DFT results

Ni2Si in Pnma, Cl in an interstitial position (Cl_i), Cl2 partial pressure of 1 bar, provided no compound precipitates; RPBE on rescaled r2SCAN geometries (remark: not checked against measurements; the small cell strains the interstitial, raising its energy); log10 of the equilibrium concentration of dissolved Cl in atoms per host atom at 100 °C: -83.9; log10 of the equilibrium concentration of dissolved Cl in atoms per host atom at 400 °C: -48.8; log10 of the equilibrium concentration of dissolved Cl in atoms per host atom at 800 °C: -32.4